Computed values

* Ru2Si on GaN(10-10): r2SCAN with HSE06 band edges (remark: this method failed its lab check) electron barrier 1.12 eV, hole barrier 2.03 eV
* Tl(0001) on HfSiO4(101) (zircon structure): r2SCAN+rVV10 with HSE06 band edges electron barrier 3.25 eV
* Ta<sub>5</sub>Si<sub>3</sub>(110) contact to RbCaF<sub>3</sub>(110): r2SCAN+rVV10 with HSE06 band edges (remark: this method failed a lab check: a barrier's change between two metals on one substrate) electron barrier 1.86 eV, hole barrier 6.86 eV
* Au/AlN(10-10) interface: r2SCAN with HSE06 band edges (remark: this method failed its lab check) electron barrier 3.11 eV, hole barrier 2.50 eV
* a-Tb<sub>0.8</sub>Mg<sub>0.2</sub>O<sub>1.4</sub>/GaN heterojunction: r2SCAN with hybrid band edges (remark: a learned potential made the glass; this method failed a lab check: barrier for electrons; 4f levels left out) electron barrier 1.151 eV
* Zr<sub>2</sub>Pd/InP(001) interface: r2SCAN with HSE06 band edges (remark: this method failed its lab check) electron barrier 0.06 eV, hole barrier 1.27 eV
* Rh(111)/LaGaO<sub>3</sub>(120) interface: r2SCAN+rVV10 with HSE06 band edges electron barrier 2.77 eV
* NbCrN on InAlAs2(001): r2SCAN with HSE06 band edges (remark: this method failed its lab check) electron barrier 0.36 eV, hole barrier 1.00 eV
* Fm-3m NiSi2(111) on Pmn21 AgCd2GaS4(100): r2SCAN+rVV10 with HSE06 band edges (remark: this method failed a lab check: a barrier's change between two metals on one substrate) electron barrier 0.31 eV, hole barrier 1.91 eV
* LaPb<sub>3</sub>/Ge(111) interface: r2SCAN with HSE06 band edges (remark: this method failed its lab check) electron barrier 0.44 eV, hole barrier 0.21 eV
* a-Ga<sub>0.5</sub>Hf<sub>0.5</sub>O<sub>1.5</sub>N<sub>0.17</sub>/GaN heterojunction: r2SCAN with hybrid band edges (remark: a learned potential made the glass; this method failed a lab check: barrier for electrons) electron barrier 1.286 eV
* VNi<sub>3</sub>/InAs(110) interface: r2SCAN with HSE06 band edges (remark: this method failed its lab check) electron barrier -0.48 eV, hole barrier 0.73 eV
* Nb(110)/Pb-ended PbTiO<sub>3</sub>(100) interface: r2SCAN+rVV10 with HSE06 band edges electron barrier 0.65 eV
* WGe2 on AlGaN2(000-1): r2SCAN with HSE06 band edges (remark: this method failed its lab check) electron barrier 1.25 eV, hole barrier 2.94 eV
* Cu on O-terminated diamond(001): r2SCAN with HSE06 band edges (remark: this method failed its lab check) electron barrier 3.68 eV, hole barrier 1.62 eV
* TiAl<sub>3</sub>/4H-SiC(000-1) interface: r2SCAN with HSE06 band edges (remark: this method failed its lab check) electron barrier 2.32 eV, hole barrier 0.82 eV
* Cu<sub>3</sub>Ge(100) contact to 4H SiC(10-10): r2SCAN+rVV10 with HSE06 band edges (remark: this method failed a lab check: a barrier's change between two metals on one substrate) electron barrier 1.79 eV, hole barrier 1.35 eV
* Nb/CdSe(000-1) interface: r2SCAN with HSE06 band edges (remark: this method failed a lab check: a barrier's change between two contacts on one III–V crystal; this method failed a lab check: a barrier's change between two nitrides or other such compounds on Si or Ge) electron barrier 0.04 eV, hole barrier 1.37 eV
* NbC/GaN(0001) interface: r2SCAN with HSE06 band edges (remark: this method failed its lab check) electron barrier 1.32 eV, hole barrier 1.83 eV
* Al(111) contact to Si<sub>2</sub>N<sub>2</sub>O(100): r2SCAN+rVV10 with HSE06 band edges (remark: this method failed a lab check: a barrier's change between two metals on one substrate) electron barrier 3.39 eV, hole barrier 3.26 eV
* Immm V3B4(001) on Pm-3m SrTiO3(100): r2SCAN+rVV10 with HSE06 band edges (remark: this method failed a lab check: a barrier's change between two metals on one substrate) electron barrier 0.25 eV, hole barrier 3.09 eV
* ZrTe<sub>2</sub>(0001) contact to LaYO<sub>3</sub>(110): r2SCAN+rVV10 with HSE06 band edges (remark: this method failed a lab check: a barrier's change between two metals on one substrate) electron barrier 5.25 eV, hole barrier 1.10 eV
* TiNi2Ga on 3C-SiC(110): r2SCAN with HSE06 band edges (remark: this method failed its lab check) electron barrier 0.37 eV, hole barrier 1.85 eV
* TiSe<sub>2</sub>(0001) contact to LaSb<sub>5</sub>O<sub>12</sub>(10-11): r2SCAN+rVV10 with HSE06 band edges (remark: this method failed a lab check: a barrier's change between two metals on one substrate) electron barrier 3.30 eV, hole barrier 1.40 eV